Simulation summary

Compound, Space group, Case, Functional, Result
LaRu3Si2, P6/mmm, 99Ru Mössbauer spectrum, r2SCAN meta-GGA, "δ_IS (Ru, rel. to Ru metal) -0.42 mm/s; e²qQ for Ru 0.58 mm/s; Ru-site V_zz 7.48 ×10²¹ V/m²; asymmetry parameter of the electric field gradient at Ru 0.82"
6H-Ba3HoRu2O9, -, 99Ru Mössbauer spectrum, r2SCAN meta-GGA, "δ_IS (Ru, rel. to Ru metal) -0.07 mm/s; e²qQ for Ru -0.74 mm/s; Ru-site V_zz -9.53 ×10²¹ V/m²; asymmetry parameter of the electric field gradient at Ru 0.00"
NbMn4Ru, F-43m, 99Ru Mössbauer spectrum, r2SCAN meta-GGA, "δ_IS (Ru, rel. to Ru metal) -0.17 mm/s; e²qQ for Ru -0.07 mm/s; Ru-site V_zz -0.96 ×10²¹ V/m²; asymmetry parameter of the electric field gradient at Ru 0.00"
Ca2CuRuO6, C2, 99Ru Mössbauer spectrum, r2SCAN meta-GGA, "δ_IS (Ru, rel. to Ru metal) 0.14 mm/s; e²qQ for Ru 0.21 mm/s; Ru-site V_zz 2.73 ×10²¹ V/m²; asymmetry parameter of the electric field gradient at Ru 0.16"
Sc3Mn2RuGe3, Amm2, 99Ru Mössbauer spectrum, r2SCAN meta-GGA, "δ_IS (Ru, rel. to Ru metal) -0.38 mm/s; e²qQ for Ru 0.22 mm/s; Ru-site V_zz 2.90 ×10²¹ V/m²; asymmetry parameter of the electric field gradient at Ru 0.11"
Hf2TiRu, P4/mmm, 99Ru Mössbauer spectrum, r2SCAN meta-GGA, "δ_IS (Ru, rel. to Ru metal) -0.07 mm/s; e²qQ for Ru -0.33 mm/s; Ru-site V_zz -4.20 ×10²¹ V/m²; asymmetry parameter of the electric field gradient at Ru 0.00"
SrY3Ru, Pmma, 99Ru Mössbauer spectrum, r2SCAN meta-GGA, "δ_IS (Ru, rel. to Ru metal) 0.17 mm/s; e²qQ for Ru -0.79 mm/s; Ru-site V_zz -10.2 ×10²¹ V/m²; asymmetry parameter of the electric field gradient at Ru 0.21"
BaMg2RuGa, P4/mmm, 99Ru Mössbauer spectrum, r2SCAN meta-GGA, "δ_IS (Ru, rel. to Ru metal) -0.34 mm/s; e²qQ for Ru -0.30 mm/s; Ru-site V_zz -3.93 ×10²¹ V/m²; asymmetry parameter of the electric field gradient at Ru 0.00"
Cs2ZnRu(CN)6, Fm-3m, 99Ru Mössbauer spectrum, r2SCAN meta-GGA, "δ_IS (Ru, rel. to Ru metal) -0.06 mm/s; e²qQ for Ru 0.00 mm/s"
Na3LiRuO5, P-1, 99Ru Mössbauer spectrum, r2SCAN meta-GGA, "δ_IS (Ru, rel. to Ru metal) 0.31 mm/s; e²qQ for Ru 0.79 mm/s; Ru-site V_zz 10.2 ×10²¹ V/m²; asymmetry parameter of the electric field gradient at Ru 0.74"
LaCoRuP2, I-4m2, 99Ru Mössbauer spectrum, r2SCAN meta-GGA, "δ_IS (Ru, rel. to Ru metal) -0.26 mm/s; e²qQ for Ru 0.07 mm/s; Ru-site V_zz 0.91 ×10²¹ V/m²; asymmetry parameter of the electric field gradient at Ru 0.00"
BaAgRu2O8, C2/m, 99Ru Mössbauer spectrum, r2SCAN meta-GGA, "δ_IS (Ru, rel. to Ru metal) 0.52 mm/s; e²qQ for Ru 0.11 mm/s; Ru-site V_zz 1.45 ×10²¹ V/m²; asymmetry parameter of the electric field gradient at Ru 0.98"